First-principles data

crystal; symmetry; system; functional; remark; result
Rb2PdS2; Cmc21; -; DFT-PBEsol; doubtful; reciprocal of the direction-averaged inverse hole effective mass 1.728 mₑ
LaNa3Se3; R-3; -; DFT-PBEsol; -; "reciprocal of the direction-averaged inverse hole effective mass 0.821 mₑ; median photon energy hν for optical transitions 4.934 eV"
W3CrO12; Cm; at 5 GPa; DFT-PBEsol; doubtful; reciprocal of the direction-averaged inverse hole effective mass 1.608 mₑ
Sb2As2Se3Te3; R3m, no. 160; -; rev-vdW-DF2; doubtful: the gap is so narrow that the bands may be inverted; reciprocal of the direction-averaged inverse hole effective mass 0.115 mₑ
CsBrF6; R-3m, no. 166; -; DFT-HSE06; doubtful; reciprocal of the direction-averaged inverse hole effective mass 6.501 mₑ
Na2SrMnP2O8; P-3m1; -; HLE16; doubtful; reciprocal of the direction-averaged inverse hole effective mass 2.273 mₑ
LaGaN2; P3121, no. 152; -; DFT-PBEsol; -; reciprocal of the direction-averaged inverse hole effective mass 1.261 mₑ
BaZrGeO5; C2/c; -; DFT-r2SCAN; doubtful; reciprocal of the direction-averaged inverse hole effective mass 0.950 mₑ